Computed values

formula; symmetry; case; functional; remark; result
barium indium tantalum oxide Ba₄InTaO₈; Cmmm, No. 65; p-type conduction; HSE06 + spin-orbit coupling; -; "(PF/τ)_max (300 K) 15 ×10¹⁰ W/(m K² s); (PF/τ)_max (600 K) 28 ×10¹⁰ W/(m K² s); (PF/τ)_max (900 K) 33 ×10¹⁰ W/(m K² s)"
pyrite-type N₂Sn; -; at 300 K; r²SCAN; -; "ω at 50% κph accumulation 92 1/cm; ω at 90% κph accumulation 204 1/cm"
CsBr2F; P4/mmm; -; r2SCAN and r2SCAN+rVV10; has imaginary modes; "clamped-ion dielectric permittivity ε(∞) 3.40; refractive index 1.84; n_max − n_min 0.820; electronic zero-frequency reflectivity R(0) 0.088; clamped-ion polarisability 13.6 Å³ per formula unit; highest polar longitudinal optical phonon frequency 298 1/cm"
barium aluminum sulfide BaAl₄S₇; Pmn2₁, No. 31; conduction electrons; r2SCAN + spin-orbit coupling; -; "300 K Seebeck coefficient when doped to 1e+18 carriers per cubic centimeter -442 μV K⁻¹; 300 K Seebeck coefficient when doped to 1e+19 carriers per cubic centimeter -249 μV K⁻¹; 300 K Seebeck coefficient when doped to 1e+20 carriers per cubic centimeter -93 μV K⁻¹; 300 K Seebeck coefficient when doped to 1e+21 carriers per cubic centimeter -47 μV K⁻¹"
half-Heusler FeTeTi; -; -; r²SCAN; -; cell volume per atom 17 A^3/atom
B₂BiO₆Sc; R-3, No. 148; at 600 K; r²SCAN; -; "a-axis κph within one 100 nm crystallite 2.6 W/(m K); lattice thermal conductivity κL of an individual 100 nm crystallite along the b axis 2.6 W/(m K); lattice contribution to the thermal conductivity along c within one grain of size 100 nm 1.8 W/(m K)"
S₃Sn₄Te; Pm, No. 6; -; r2SCAN and r2SCAN+rVV10; -; "refractive index with the optical electric field at polar angle 12° from the z-axis and azimuthal angle 0° from the x-axis 3.775; refractive index with the optical electric field at polar angle 78° from the z-axis and azimuthal angle 180° from the x-axis 3.856; refractive index nb (E ∥ b) 4.073"
InAlP2; P-4m2; electrons; r2SCAN + spin-orbit coupling; -; "300 K Seebeck coefficient when doped to 1e+18 carriers per cubic centimeter -450 μV K⁻¹; 300 K Seebeck coefficient when doped to 1e+19 carriers per cubic centimeter -267 μV K⁻¹; 300 K Seebeck coefficient when doped to 1e+20 carriers per cubic centimeter -129 μV K⁻¹; 300 K Seebeck coefficient when doped to 1e+21 carriers per cubic centimeter -41 μV K⁻¹"
Ge₃SnTe₄; Pmn2₁, No. 31; -; r2SCAN + spin-orbit coupling; The undoped crystal's own electrons and holes change the coefficient by 10 μV/K or more up to 10¹⁸ per cm³ at 600 K and up to 10¹⁹ at 900 K, and the second set's often at heavier doping and lower temperature too. Those values hang on the gap, and on giving electrons and holes the same relaxation time. r2SCAN usually makes a gap too narrow. HSE06 gives these bands a gap of 0.64 eV; "S_undoped(300 K) with DOS scattering 306 μV K⁻¹; S_undoped(600 K) with DOS scattering 267 μV K⁻¹; S_undoped(900 K) with DOS scattering 207 μV K⁻¹"
Ba₂H₃I; P-3m1, No. 164; at 300 K; r²SCAN; -; "percentage ratio of third-order to harmonic forces under classical thermal sampling 21; percent 4-phonon contribution to τ⁻¹ of heat-carrying phonons 19; off-diagonal contribution to lattice thermal conductivity in percent 7"
Zn₂TiO₄ (zinc orthotitanate); Imma, No. 74; conduction electrons; r2SCAN + spin-orbit coupling; -; maximum PF/τ at room temperature with a Seebeck coefficient of at least 100 μV/K in magnitude 4.4 ×10¹⁰ W/(m K² s)
Na₂PtF₆ (sodium hexafluoroplatinate); P321, No. 150; at 300 K; r²SCAN; -; "lattice thermal conductivity 0.98 W/(m K); κ_lat without phonon-isotope scattering 0.99 W/(m K); lattice thermal conductivity of a polycrystal with 100 nm grains 0.86 W/(m K); thermal diffusivity α (lattice only) 0.40 mm²/s; volumetric heat capacity at constant volume 2.45 MJ/(m³ K); heat-capacity-weighted anharmonic linewidth-to-frequency ratio in percent 6.9"